Simulation summary

When an unsaturated bond on a Si atom bonded to three N atoms, close to the interface of Si3N4 on the polar faces of Al0.25Ga0.75N (depth 1.0 Å in a-Si3N4 from interface 2 with the N face (000-1) of Al0.25Ga0.75N) is calculated with HSE06 (remark: one site in one model; this method missed its lab check), the defect transition level above the valence band of Al0.25Ga0.75N for charge 0 → -1, without lattice relaxation after the transition is 4.48 eV, the relaxation energy after the vertical transition from charge 0 to -1 is 1.04 eV, the defect transition level above the valence band of Al0.25Ga0.75N for charge -1 → 0, without lattice relaxation after the transition is 2.19 eV, the relaxation energy after the vertical transition from charge -1 to 0 is 1.25 eV and the mass-weighted atomic displacement on charge capture or emission, ΔQ (0/-1) is 2.3 amu^½ Å.

When near-interfacial oxygen vacancy in the Al2O3/Al0.25Ga0.75N(0001) system (depth 3.9 Å in a-Al2O3 from interface 2 with the N face (000-1) of Al0.25Ga0.75N, site with 4 Al neighbours) is calculated with HSE06 (remark: one site in one model; one charge is only metastable; the glass itself may hold the carrier; a lower structure may be missing; this method missed its lab check; includes rebonding), the defect transition level above the valence band of Al0.25Ga0.75N for charge +1 → +2, without lattice relaxation after the transition is 1.90 eV, the relaxation energy after the vertical transition from charge +1 to +2 is 2.57 eV and the mass-weighted atomic displacement on charge capture or emission, ΔQ (+2/+1) is 8.4 amu^½ Å.